Compound, Case, Theory, Remark, log10 of the ratio of the uptake rate on W(110) to that on Si3N4 at 250 °C, log10 of the ratio of the uptake rate on W(110) to that on Si3N4 at 400 °C, log10 of the ratio of the uptake rate on W(110) to that on Si3N4 at 550 °C
bare W(110) versus amorphous Si3N4 with 4.3 NH2 and 4.3 NH per nm², "initial uptake of MoCl5 after the inhibitor diethyl disulfide (100 Pa; a layer with a one-molecule gap in each cell wherever it stays), precursor at 10 Pa", transition-state theory on optB88-vdW//r2SCAN+rVV10 (no better than guessing on published processes), "r2SCAN+rVV10 missed its lab check on sticking probabilities; first steps on ideal surfaces, not a film's selectivity; one patch of a glass that a learned potential made; the slab has a lower form; this approach missed its lab check on selectivity; uptake on Si3N4 may be too high; uptake on W(110) is rough", 0.0, 0.0, 0.4